At the r2SCAN+rVV10 level, Na$_4$Sb(PO$_4$)$_3$ in No. 155 shows a calculated band gap of 3.89 eV.